Within PBEsol+DMFT, the gadolinium copper oxide Gd2CuO4 (space group I4/mmm, no. 139) is found to have a largest lasting moment of a d shell in the paramagnet of 0.200 μB, a largest instantaneous moment of a d shell of 0.783 μB and a mass enhancement of the quasiparticles of 1.859.
the lead mercury telluride Pb2HgTe3 (space group Immm, no. 71) was studied in MACE-MPA-0 (machine-learned potential), where its volume equals 33.4 Å³/atom.
Au2AgIn2Sn (space group R3m) (-1.2% biaxial strain in the (0001) plane) was studied in PBEsol, where its density of states within about 0.2 eV of the Fermi level equals 0.338 states/eV per atom and its mean in-plane stress, positive in tension equals -0.984 GPa.
BaTl2MoWO8 (space group R3m, no. 160) was studied in BLYP, where its theoretical smallest direct gap equals 4.033 eV.
Within r2SCAN, RuNi2Si2 (space group I4/mmm) is found to have a theoretical band gap of 0.00 eV.
Within LDA, PbNbNO2 (space group P4/mmm) (at 3 GPa) is found to have a theoretical band gap of 0.00 eV.
PPbF7 (space group P-1, no. 2) was studied in HISS, where its mean electron mass equals 1.30 m_e.
InGa3AsP3 (space group Amm2, no. 38) was studied in PET-OMat-S (machine-learned potential), where its energy of formation equals -0.31 eV/atom.
Within G0W0+BSE, the scandium zinc oxide Sc2Zn2O5 (space group P-3m1, no. 164) is found to have a refractive index at 589 nm with excitons of 2.210.
Within r2SCAN, GeSn3TeSe3 (space group Imma, no. 74) (Imma ordered phase, 50% dissimilar pairs) is found to have a density of 6.044 g/cm³, a mean distance to the nearest neighbour of 2.974 Å, a lattice constant a of 8.493 Å, a lattice constant b of 12.08 Å and a lattice constant c of 8.499 Å.
Within MS-B86bl, BaPd2Si2 (space group P4/nmm) is found to have an energy of formation of -0.62 eV/atom.
Within LDA, Zr5Au3 (space group P4/mmm) is found to have an energy of formation of -0.48 eV/atom.